Simulation summary

TiMg2O4 [C2/m] by HSE06 hybrid DFT => calculated smallest direct gap 4.407 eV
Mg3BN3 [P4/mmm], under uniaxial strain of +2.4% in the [110] direction, other dimensions fixed by HSE06 hybrid DFT => calculated smallest direct gap 1.346 eV
SrMg2P2O8 [P-3] by HSE06 hybrid DFT => calculated smallest direct gap 6.687 eV
WTl2O4 [I-42m] by HSE12 => calculated smallest direct gap 4.881 eV, hole mass (harmonic mean over directions) 0.890 m_e
CO2 [Pnma], under 3 GPa by M06-2X => calculated smallest direct gap 11.33 eV
Al3GaO4 [P1] by GW (G0W0@HSE06) => calculated smallest direct gap 4.885 eV
LiIBr2 [P63/mmc] by HSE06 hybrid DFT => calculated smallest direct gap 1.930 eV, hole mass (harmonic mean over directions) 1.210 m_e
Li5YF8 [I-4m2] by MN12-SX => calculated smallest direct gap 9.937 eV
GaAuSe2 [I-42d] by HISS => calculated smallest direct gap 0.594 eV
MgS2 [Pa-3], biaxial ε∥ = +1%, (001) plane by GW (G0W0@r2SCAN) => calculated smallest direct gap 4.475 eV
BaSb2O6 [P4/mmm] by HSE06 hybrid DFT (remark: doubtful) => calculated smallest direct gap 1.230 eV
K4Se3S [P3m1] by DFT (PBEsol) => calculated smallest direct gap 1.012 eV
CsAuTe [Cmcm] by HSE06 hybrid DFT => calculated smallest direct gap 2.704 eV
TiBaN2 [I-42d] by HSE06 hybrid DFT => calculated smallest direct gap 2.811 eV
TlK2AsBr6 [R3] by DSH => calculated smallest direct gap 3.018 eV
weberite-type TaLa3O7 [Cmcm], under uniaxial strain of -3% in the [010] direction, other dimensions fixed by r2SCAN0+SOC => calculated smallest direct gap 5.959 eV [expt.: unstrained TaLa3O7 (orthorhombic weberite, Cmcm): band gap = 4.6 eV]